Q: What does DFT-r2SCAN give for Ca3TaO4 [P2/c]?
A: The ⟨d⟩ from the Ta site to its 6 NNs is 2.282 Å.